Calculated properties

Formula; Case; Theory; Remark; Result
O-vacancy defect near the interface of an amorphous ZrO2 film on amorphous Al2O3; 0.1 Å into the amorphous Al2O3 from interface 1, total charge 0, reaction: the O vacancy + H2 → 2 H on its cations; HISS; "one path at one site in one model; not checked against measurements"; energy of the final state relative to the neutral site alone and H2 in the gas -1.88 eV
asymmetric 52.2° Σ75 (3 -4 0)/(2 -11 10) grain boundary of CsCl-type RuAl with interstitial oxygen; site ranked 3 of 127 by stability with a machine-learned interatomic potential (1 = most stable), 0.75 solute atoms/nm²; LAK + Landauer transport; the same calculation in r2SCAN missed its lab check on pure metals' clean boundaries; "specific resistance added to the clean boundary's 0.12 fΩ m²; specific resistance 1.53 fΩ m²; mean electron reflection probability (incident from the (3 -4 0) grain) 67.4 %; mean electron reflection probability (incident from the (2 -11 10) grain) 67.6 %; Landauer conductance per area 0.4404 ×10¹⁵ S/m²"